Relaxed structures from a DFT study of the etch step CHF3(g) → CHF2 (on 1 S) + F (on 2 Mo) (CHF3 breaking its C-F bond) on monolayer MoS2, with one top S in 16 missing

They can include metastable forms and reference structures, such as a clean host or a free molecule. Learned potentials proposed many of the starting structures, and made any amorphous part.

A slab (CF3HMo16S31), relaxed in r2SCAN+rVV10 with the first atom held:
52
Lattice="12.6927 0 0 -6.3464 10.9922 0 0 0 20" pbc="T T F"
S 1.587 0.916 6.052
S -0.004 3.688 6.032
S 3.161 3.671 6.018
S 6.359 3.668 6.043
S -1.573 6.449 6.035
S 4.716 6.408 5.956
S 7.979 6.373 5.981
S 1.584 6.456 6.029
S 4.762 0.935 6.063
S 7.941 0.938 6.074
S 11.093 0.928 6.062
S 9.521 3.673 6.056
S -3.203 9.228 6.063
S 0.004 9.21 6.073
S 3.201 9.235 6.072
S 6.329 9.182 6.056
Mo 6.357 7.281 7.426
Mo -0.001 1.86 7.598
Mo 3.169 1.863 7.602
Mo 6.348 1.853 7.618
Mo 9.523 1.862 7.631
Mo -1.585 4.608 7.594
Mo 1.59 4.612 7.579
Mo 4.75 4.595 7.555
Mo 7.945 4.593 7.615
Mo -3.175 7.361 7.569
Mo 0.01 7.362 7.6
Mo 3.18 7.367 7.574
Mo -4.813 10.107 7.621
Mo -1.601 10.108 7.628
Mo 1.602 10.112 7.637
Mo 4.797 10.132 7.639
F 6.334 9.605 9.018
S 0.011 3.7 9.145
S 3.175 3.711 9.139
S 6.321 3.695 9.145
S -1.585 6.448 9.134
S 1.606 6.443 9.137
S 4.801 6.468 9.066
S 7.875 6.529 9.059
S 7.934 0.948 9.189
S 1.583 0.951 9.155
S 4.748 0.951 9.171
S 11.116 0.962 9.178
S 9.533 3.703 9.175
S -3.216 9.183 9.168
S 0 9.184 9.172
S 3.219 9.169 9.168
C 8.167 6.504 10.959
H -3.451 6.556 11.148
F 7.53 7.57 11.443
F 7.63 5.396 11.47
